formula, case, functional, remark, result
H-terminated Ge(110) (one H per surface Ge atom), "etch step (*Ge)(*GeH)2Ge• + C2F6(g) → (*Ge)(*GeH)2GeF + CF3(CF2)(g) (the dangling bond taking F from C2F6), periodic slab with a lateral area of 1.36 nm²", rev-vdW-DF2//r²SCAN+rVV10, r2SCAN+rVV10 missed its lab check on barriers; semilocal DFT tends to lower or remove radicals' barriers, "E_act (adsorbed reactants → TS) 1.06 eV; transition-state energy relative to the separated reactants 0.89 eV; energy barrier for the back reaction from the adsorbed product complex 0.60 eV; overall activation energy (maximum energy rise from any state to any later state, desorption included) 1.06 eV"
"hydroxylated α-Al2O3(0001), with 15.3 bridging OH per nm²", "reaction O-AlEt2* + H2O2 → O-AlEt(OEt)* + H2O (oxidant's insertion; following O-H* + AlEt3 → O-AlEt2* + C2H6; the grafted Al is bonded to one O and one OH of the surface), 1.37 nm² cell", HSE06-D3(BJ)//r²SCAN+rVV10, not checked against measurements, "barrier height referenced to the adsorbed state 0.70 eV; transition-state energy relative to the separated reactants -0.09 eV; reverse barrier height with respect to the products in their adsorbed state 4.82 eV; overall activation energy, largest rise from any state to a later one, with desorption included 0.70 eV"
bare GaSb(110) surface, "reaction H2Se(g) → SeH* + H* (dissociative adsorption; SeH goes to the Ga atom and H to the Sb atom) at two bonded surface atoms (bare Ga and bare Sb), 1.58 nm² slab cell", r²SCAN+rVV10, this method missed its lab check on barriers, barrier height referenced to the adsorbed state 0.84 eV; transition-state energy relative to the separated reactants 0.02 eV; energy barrier of the reverse step 0.98 eV
adsorbate-free Ge-terminated Si(001) surface with 2×1 periodicity, "reaction Sn (second layer) + Ge (top layer) → Sn (top layer) + Ge (second layer) (direct exchange between the top two layers; the two bonded atoms swap places directly, with no adatom or vacancy to help), 2.36 nm² slab cell", rev-vdW-DF2//r²SCAN+rVV10, "not checked against measurements; a bare dimer is flat rather than buckled in some state; its electronic state is in doubt; may be too high, as neighbouring dimers tilt alike at a saddle", "energy barrier from a local minimum to a saddle point, largest along the path 0.99 eV; barrier of the reverse reaction, largest rise from a local minimum to a saddle point 1.23 eV"
hydroxylated anatase TiO2(001) with 4.7 terminal OH/nm², "reaction O-H* + SiH(NMe2)3 → O-SiH(NMe2)2* + HNMe2 (first ligand exchange), 1.28 nm² slab cell", rev-vdW-DF2//r²SCAN+rVV10, r2SCAN+rVV10 missed its lab check on barriers; a barrierless path may exist; a higher saddle may lie on the way; a lower path may exist; the saddle covers only a later part of the step, activation barrier relative to the start of the reaction pathway 0.44 eV; transition-state energy relative to the separated reactants -0.63 eV
Si0.5Ge0.5(100)(2×1) with two H per dimer (one on each atom), "etch step (*Ge)2(*SiH)Ge• + COF2(g) → (*Ge)2(*SiH)GeF + COF(g) (the dangling bond taking F from COF2), periodic slab with a lateral area of 1.22 nm²", r²SCAN+rVV10, this method missed its lab check on barriers; one random arrangement of the alloy; semilocal DFT tends to lower or remove radicals' barriers, "E_act (adsorbed reactants → TS) 1.19 eV; transition-state energy relative to the separated reactants 0.96 eV; energy barrier for the back reaction from the adsorbed product complex 0.82 eV; overall activation energy (maximum energy rise from any state to any later state, desorption included) 1.19 eV"
H-terminated Si(110) (one H per surface Si atom), "etch step H2O2(g) → H2O (near the surface, with no covalent bond to it) + O (on the site's own Si and its neighbour Si), with the surface's Si-Si parted (the first reaction of H2O2 near the Si-Si back bond of (*Si)(*SiH)SiF2; once the site has reacted with 1 HF), periodic slab with a lateral area of 1.25 nm²", rev-vdW-DF2//r²SCAN+rVV10, r2SCAN+rVV10 missed its lab check on barriers; another bond may react more easily, E_act (adsorbed reactants → TS) 0.21 eV; transition-state energy relative to the separated reactants -0.10 eV; E_a (reverse) 5.12 eV
β-Si3N4(0001) with a mixed termination of 6.0 NH2 nm⁻² and 6.0 NH nm⁻², "etch step (*N)2(*NH)Si(CF3) + HF(g) → (*N)2SiF(CF3) + *NH2 (HF breaking the Si-N back bond (to *NH)), periodic slab with a lateral area of 1.50 nm²", RPBE//r²SCAN+rVV10, r2SCAN+rVV10 missed its lab check on barriers; a higher saddle may lie on the way; the path runs on past a lower adduct, E_act (adsorbed reactants → TS) 2.17 eV
α-cristobalite SiO2(101) with 4.9 single silanols per nm², "reaction O-H* + SiMe3(NHSiMe3) + H2O → O-SiMe3* + SiMe3(NH2) + H2O (first ligand exchange), 1.63 nm² cell", r²SCAN+rVV10, this method missed its lab check on barriers; a lower path may exist, "E_act (adsorbed reactants → TS) 0.92 eV; transition-state energy relative to the separated reactants -0.68 eV; back-reaction barrier from the surface-bound products 1.67 eV; overall activation energy (maximum energy increase from any state to any later state, including desorption) 1.60 eV"
otherwise adsorbate-free GaN(11-20) surface, "reaction N2H4(g) + C2H5* → N2H3* + C2H6(g) (exchange with a surface group; the molecule's H atom bonds to the surface group's C atom, and the rest of the molecule stays on the surface) at a surface Ga atom, H on an adjacent N, 1.14 nm² surface cell", RPBE//r²SCAN+rVV10, not checked against measurements, barrier height referenced to the adsorbed state 1.72 eV; transition-state energy relative to the separated reactants 0.68 eV; reverse barrier height with respect to the products in their adsorbed state 0.72 eV
monoclinic HfO2(-111) hydroxylated to 2.3 terminal OH/nm² and 2.3 bridging OH/nm², "reaction O-H* + O-GaMe2* → (O)2GaMe* + CH4 (later ligand exchange; following O-H* + GaMe3 → O-GaMe2* + CH4; the grafted Ga is bonded to one O and one OH of the surface), periodic cell with a 1.31 nm² cross section", rev-vdW-DF2//r²SCAN+rVV10, r2SCAN+rVV10 missed its lab check on barriers, energy barrier 1.55 eV; back-reaction barrier from the surface-bound products 1.29 eV
"SiOCN glass (H atomic fraction 11%, model stoichiometry Si40O40N18C10H14)", "reaction Si-O + H2S → Si-SH + H-O of one molecule with one Si-O bond, for the bond with the lowest-energy transition state found", rev-vdW-DF2 on r²SCAN+rVV10 geometries, "barely checked against measurements; the glass is a bond-switching model; probably about 0.2 eV too low, to judge by coupled cluster on molecules", activation energy E_a from the lowest-energy pre-reaction state at the bond 1.49 eV
"H/Ge(001)-(2×1), H-covered everywhere but the reaction site", "reaction Si3H8(g) → Si2H5* + SiH3* (dissociative adsorption; Si2H5 goes to the Ge atom and SiH3 to the Sn atom) at the two atoms of one dimer (bare Ge and bare Sn), 2.56 nm² slab cell", r²SCAN+rVV10, this method missed its lab check on barriers; one fragment hasn't reached its own site, barrier height referenced to the adsorbed state 0.37 eV; transition-state energy relative to the separated reactants -0.22 eV; energetic span of the reaction path (largest rise from any state to a later one) 0.37 eV
ZnF2(110) with a single ZnF2 unit added, "ligand transfer F* + TiCl4 → Cl* + TiFCl3, which hands Cl to the added Zn atom (originally bonded to 5 F), lateral cell area of 1.65 nm²", RPBE//r²SCAN+rVV10, r2SCAN+rVV10 missed its lab check on barriers; a higher saddle may lie on the way; a lower path may exist; the saddle may be that of another motion, E(TS) − E(adsorbed state) -0.01 eV; transition-state energy relative to the separated reactants -0.49 eV; energy barrier of the back reaction from the adsorbed products -0.02 eV
a-Al2SiO5, "reaction Si-O + HCl → Si-Cl + H-O of one molecule with one Si-O bond, for the bond with the lowest-energy transition state found", PBE0-D3(BJ) on r²SCAN+rVV10 geometries, "barely checked against measurements; a learned potential made the glass; probably about 0.2 eV too low, to judge by coupled cluster on molecules; the search is unsure in glasses with a metal; the molecule may have easier ways to react; the attacked bond doesn't fully break", activation energy E_a from the lowest-energy pre-reaction state at the bond 0.59 eV
adsorbate-free Re(0001), "reaction N2H4 → NHNH2* + H* (dissociative adsorption), 1.05 nm² slab cell", RPBE//r²SCAN+rVV10, r2SCAN+rVV10 missed its lab check on barriers, barrier height referenced to the adsorbed state 0.86 eV; transition-state energy relative to the separated reactants 0.16 eV; energy barrier of the reverse step 1.76 eV
otherwise clean GaAs(110), "reaction CH3* + H* → CH4(g) (recombinative desorption) at two bonded surface atoms (Ga-CH3 and Sb-H), 1.35 nm² cell", RPBE//r²SCAN+rVV10, r2SCAN+rVV10 missed its lab check on barriers, reaction barrier 1.17 eV; reverse barrier height with respect to the products in their adsorbed state 2.02 eV
GaAs(100)-(2×2) terminated by As dimers each carrying one H, "etch step *Ga + *AsH + HF(g) + H2O(g) → *Ga-F + *AsH-H + H2O(g) (HF splitting its H-F bond over Ga and AsH, with H2O as the proton's relay), lateral cell area of 1.28 nm²", rev-vdW-DF2//r²SCAN+rVV10, not checked against measurements, E(TS) − E(adsorbed state) 0.97 eV; transition-state energy relative to the separated reactants 0.14 eV; energy barrier of the back reaction from the adsorbed products 0.47 eV
adsorbate-free In0.5Ga0.5As(110), "etch step *AsH2 + *AsH → *As + AsH3(g) (AsH3 forming from AsH2 and a neighbouring AsH; once the site has reacted with 3 HBr), periodic slab with a lateral area of 1.46 nm²", rev-vdW-DF2//r²SCAN+rVV10, not checked against measurements; a higher saddle may lie on the way; the alloy is an ordered stand-in; the initial surface may have a lower form, activation barrier 1.63 eV
otherwise adsorbate-free InAs(110) surface, "reaction PH3(g) + Cl* → PH2* + HCl(g) (exchange with a surface group; the molecule's H atom bonds to the surface group's Cl atom, and the rest of the molecule stays on the surface) at a surface In atom, H on an adjacent As, 1.57 nm² surface cell", ωB97M-V//r²SCAN+rVV10, not checked against measurements; no saddle was found; the barrier may be largely the molecule's release from another site, barrier height referenced to the adsorbed state 1.99 eV
otherwise adsorbate-free In0.25Ga0.75N(10-10) surface, "reaction NH3(g) + CH3* → NH2* + CH4(g) (exchange with a surface group; the molecule's H atom bonds to the surface group's C atom, and the rest of the molecule stays on the surface) at a surface Ga atom, H on an adjacent N, 1.39 nm² surface cell", ωB97M-V//r²SCAN+rVV10, not checked against measurements; a higher saddle may lie on the way; one random arrangement of the alloy; the barrier may be largely the molecule's release from another site; the saddle covers only a later part of the step, barrier height referenced to the adsorbed state 1.72 eV; transition-state energy relative to the separated reactants 0.15 eV
"hydroxylated wurtzite ZnO(0001), with 5.6 bridging OH per nm²", "reaction O-H* + In(acac)3 → O-In(acac)2* + Hacac (first ligand exchange), 1.08 nm² cell", ωB97M-V//r²SCAN+rVV10, r2SCAN+rVV10 missed its lab check on barriers; a higher saddle may lie on the way; crowded by its periodic images; the polar slab has an unscreened field, barrier height referenced to the adsorbed state 1.02 eV; transition-state energy relative to the separated reactants -1.81 eV; reverse barrier height with respect to the products in their adsorbed state 0.05 eV
"hydroxylated (111) surface of bixbyite-type In2O3, bearing 3.4 bridging OH groups per square nanometre", "reaction O-ZnCl* + H2O → O-Zn(OH)* + HCl (co-reactant's ligand exchange; following O-H* + ZnCl2 → O-ZnCl* + HCl; the grafted Zn is bonded to one O and one OH of the surface), 1.78 nm² slab cell", rev-vdW-DF2//r²SCAN+rVV10, r2SCAN+rVV10 missed its lab check on barriers; a lower path may exist; no saddle was found, barrier height referenced to the adsorbed state 2.29 eV
otherwise adsorbate-free InSb(110) surface, "reaction Cl* + H* → HCl(g) (recombinative desorption) at two top atoms that face each other across a trough (In-Cl and Sb-H), 1.80 nm² slab cell", ωB97M-V//r²SCAN+rVV10, r2SCAN+rVV10 missed its lab check on barriers, "reaction barrier 0.71 eV; reverse barrier height with respect to the products in their adsorbed state 0.32 eV; overall activation energy, largest rise from any state to a later one, with desorption included 0.80 eV"
"O-precovered W(110) (0.5 ML, 3-fold hollows, 2×1 overlayer)", "reaction WF6 → WF5* + F* (dissociative adsorption), 1.13 nm² slab cell", rev-vdW-DF2//r²SCAN+rVV10, r2SCAN+rVV10 missed its lab check on barriers; a structure isn't fully relaxed; the saddle covers only part of the step; the saddle may be that of another motion, barrier height referenced to the adsorbed state 0.29 eV; transition-state energy relative to the separated reactants -0.05 eV; energy barrier of the reverse step 0.56 eV; energetic span of the reaction path (largest rise from any state to a later one) 0.29 eV
a-ZnSnO3, "reaction Sn-O + H2 → Sn-H + H-O of one molecule with one Sn-O bond, a single bond of length 1.96 Å selected for low TS energy, target Sn bound to 5 O, departing O bound to 2 Zn plus 1 Sn at 104° and 124° from the bond", PBE0-D3(BJ) on r²SCAN+rVV10 geometries, "barely checked against measurements; a learned potential made the glass; probably about 0.2 eV too low, to judge by coupled cluster on molecules; the search is unsure in glasses with a metal; reducing the cations instead may be far more favourable; the attacked bond doesn't fully break; a higher saddle may lie on the way", activation energy E_a from the lowest-energy pre-reaction state at the bond 0.57 eV
F-terminated bixbyite Y2O3(111) (3.1 F nm⁻²), "ligand transfer F* + SiCl2(CH3)2 → Cl* + SiFCl(CH3)2, which hands Cl to a top Y atom (originally bonded to 3 O and 3 F), lateral cell area of 1.94 nm²", r²SCAN+rVV10, this method missed its lab check on barriers; the reagent may bind far more strongly at the surface's O, "E(TS) − E(adsorbed state) 1.06 eV; overall energy barrier, desorption included (largest energy rise from any state to any later state) 1.06 eV"
"otherwise H-covered Ge(001)-2×1, with one Ga atom as the first atom's partner in its dimer", "reaction Cl* + H* → HCl(g) (recombinative desorption) at neighbouring atoms of two dimers in one row (Ge-Cl and Ge-H), no H on Ga, 2.56 nm² cell", RPBE//r²SCAN+rVV10, r2SCAN+rVV10 missed its lab check on barriers; no saddle was found, reaction barrier 1.48 eV
a-La2Si2O7, "reaction Si-O + HBr → Si-Br + H-O of one molecule with one Si-O bond, breaking one 1.66 Å bond, chosen for its low saddle-point energy, between an attacked Si with 4 O ligands and a leaving O linking 2 Si at an angle of 123°", r²SCAN on r²SCAN+rVV10 geometries, "barely checked against measurements; a learned potential made the glass; other bonds change too; probably about 0.2 eV too low, to judge by coupled cluster on molecules; the search is unsure in glasses with a metal; the highest of 2 saddles; the molecule is no longer intact at the start", activation energy E_a from the lowest-energy pre-reaction state at the bond 0.45 eV
a-CaMgSi2O6, "reaction Mg-O + NH3 → Mg-NH2 + H-O of one molecule with one Mg-O bond, at one 2.19 Å bond picked as typical, with the attacked Mg bonded to 6 O, and the leaving O to 1 Si, 2 Mg and 1 Ca at angles of 93°, 113° and 138° to the bond", r²SCAN on r²SCAN+rVV10 geometries, "barely checked against measurements; a learned potential made the glass; other bonds change too; probably about 0.2 eV too low, to judge by coupled cluster on molecules; the search is unsure in glasses with a metal; includes the molecule's move from another atom, where it may react more easily", activation energy E_a from the lowest-energy pre-reaction state at the bond 1.94 eV
otherwise H-covered Ge(001)-2×1, "reaction B2H6(g) → BH3* + BH3(g) (dissociative adsorption; one BH3 stays on the Ge atom) at the two atoms of one dimer (bare Ge and bare P), 2.56 nm² cell", rev-vdW-DF2//r²SCAN+rVV10, r2SCAN+rVV10 missed its lab check on barriers; a lower path may exist; no saddle was found, barrier height referenced to the adsorbed state 1.44 eV
adsorbate-free AlAs(001)-c(4×4)β, "reaction SiH4(g) → SiH3* + H* (dissociative adsorption) at the two atoms of one dimer (bare As and bare As), centrally placed dimer of its block, 1.28 nm² slab cell", RPBE//r²SCAN+rVV10, r2SCAN+rVV10 missed its lab check on barriers, "E_act (adsorbed reactants → TS) 1.62 eV; transition-state energy relative to the separated reactants 1.78 eV; overall reaction barrier, taken as the largest uphill energy difference from any earlier to any later state 1.78 eV"